Crystal; Symmetry; Theory; Mean distance from the Te site to its first shell of neighbours [Å]
silver chromium zirconium telluride AgCrZrTe4; P2/m, monoclinic; PBE; 2.891
Sc4O3Te3; P2/m; PBE; 3.094